Task: estimate the Boltzmann equation in r2SCAN result for orthorhombic CaPdO$_{3}$ (Cmcm, No. 63) (temperature: 300).
Answer: mean phonon thermal conductivity at room temperature calculated with the r2SCAN functional 24.4 W/m-K, κ$_{lat}$ along the lowest-conductivity axis (T = 300 K, BTE, r²SCAN) 12.75 W/m-K, max-to-min anisotropy ratio of the phonon thermal conductivity at room temperature from r²SCAN BTE calculations 3.12, average frequency-normalised phonon linewidth at room temperature (Boltzmann transport, r2SCAN) 0.68 % and coherence fraction κ$_{C}$/(κ$_{P}$ + κ$_{C}$) at room temperature from r2SCAN BTE calculations 0.88 %

Q: What does Boltzmann equation in r2SCAN give for tetragonal HgSbO$_{3}$ (P4$_{1}$2$_{1}$2, No. 92) (temperature: 300)?
A: The mean phonon thermal conductivity at room temperature calculated with the r2SCAN functional is 1.18 W/m-K, the κ$_{lat}$ along the lowest-conductivity axis (T = 300 K, BTE, r²SCAN) is 1.05 W/m-K, the max-to-min anisotropy ratio of the phonon thermal conductivity at room temperature from r²SCAN BTE calculations is 1.37, the mean fractional phonon linewidth ⟨Γ/ω⟩ at room temperature from r²SCAN is 5.4 % and the coherence fraction κ$_{C}$/(κ$_{P}$ + κ$_{C}$) at room temperature from r2SCAN BTE calculations is 43.07 %.

Q: What does Boltzmann equation in r2SCAN give for tetragonal perovskite RbTaO3 (P4mm) (temperature: 300)?
A: The mean phonon thermal conductivity at room temperature calculated with the r2SCAN functional is 7.4 W/m-K, the κ$_{lat}$ along the lowest-conductivity axis (T = 300 K, BTE, r²SCAN) is 4.12 W/m-K, the max-to-min anisotropy ratio of the phonon thermal conductivity at room temperature from r²SCAN BTE calculations is 2.21, the average frequency-normalised phonon linewidth at room temperature (Boltzmann transport, r2SCAN) is 2.73 % and the coherence fraction κ$_{C}$/(κ$_{P}$ + κ$_{C}$) at room temperature from r2SCAN BTE calculations is 4.37 %.

Task: estimate the Boltzmann equation in r2SCAN result for hexagonal BePo (P6$_{3}$mc, No. 186) (temperature: 300).
Answer: mean phonon thermal conductivity at room temperature calculated with the r2SCAN functional 35.6 W/m-K, κ$_{lat}$ along the lowest-conductivity axis (T = 300 K, BTE, r²SCAN) 34.54 W/m-K, max-to-min anisotropy ratio of the phonon thermal conductivity at room temperature from r²SCAN BTE calculations 1.05, average frequency-normalised phonon linewidth at room temperature (Boltzmann transport, r2SCAN) 0.60 % and coherence fraction κ$_{C}$/(κ$_{P}$ + κ$_{C}$) at room temperature from r2SCAN BTE calculations 0.08 %

Task: estimate the Boltzmann equation in r2SCAN result for tetragonal Be$_{2}$Al$_{2}$CSeS$_{2}$ (P$\bar{4}$m2, No. 115) (temperature: 300).
Answer: mean phonon thermal conductivity at room temperature calculated with the r2SCAN functional 61.0 W/m-K, κ$_{lat}$ along the lowest-conductivity axis (T = 300 K, BTE, r²SCAN) 34.32 W/m-K, max-to-min anisotropy ratio of the phonon thermal conductivity at room temperature from r²SCAN BTE calculations 2.17, average frequency-normalised phonon linewidth at room temperature (Boltzmann transport, r2SCAN) 0.29 % and coherence fraction κ$_{C}$/(κ$_{P}$ + κ$_{C}$) at room temperature from r2SCAN BTE calculations 0.17 %

Q: What does Boltzmann equation in r2SCAN give for YTcB2 (Pnma) (temperature: 300) (remark: without scattering by electrons; metallic, and in good metals electrons carry most of the heat; the lattice part leaves out scattering by electrons, so may be too high)?
A: The mean phonon thermal conductivity at room temperature calculated with the r2SCAN functional is 35.9 W/m-K, the κ$_{lat}$ along the lowest-conductivity axis (T = 300 K, BTE, r²SCAN) is 32.60 W/m-K and the max-to-min anisotropy ratio of the phonon thermal conductivity at room temperature from r²SCAN BTE calculations is 1.19.

Task: estimate the Boltzmann equation in r2SCAN result for Ac2O3 (P-3m1) (temperature: 300).
Answer: mean phonon thermal conductivity at room temperature calculated with the r2SCAN functional 3.65 W/m-K, κ$_{lat}$ along the lowest-conductivity axis (T = 300 K, BTE, r²SCAN) 3.37 W/m-K, max-to-min anisotropy ratio of the phonon thermal conductivity at room temperature from r²SCAN BTE calculations 1.12, average frequency-normalised phonon linewidth at room temperature (Boltzmann transport, r2SCAN) 3.45 % and coherence fraction κ$_{C}$/(κ$_{P}$ + κ$_{C}$) at room temperature from r2SCAN BTE calculations 5.14 %

Task: estimate the Boltzmann equation in r2SCAN result for orthorhombic Be$_{2}$AlAsSe$_{2}$ (Cmc2$_{1}$, No. 36) (temperature: 300).
Answer: mean phonon thermal conductivity at room temperature calculated with the r2SCAN functional 43.0 W/m-K, κ$_{lat}$ along the lowest-conductivity axis (T = 300 K, BTE, r²SCAN) 42.27 W/m-K, max-to-min anisotropy ratio of the phonon thermal conductivity at room temperature from r²SCAN BTE calculations 1.03, average frequency-normalised phonon linewidth at room temperature (Boltzmann transport, r2SCAN) 0.41 % and coherence fraction κ$_{C}$/(κ$_{P}$ + κ$_{C}$) at room temperature from r2SCAN BTE calculations 0.36 %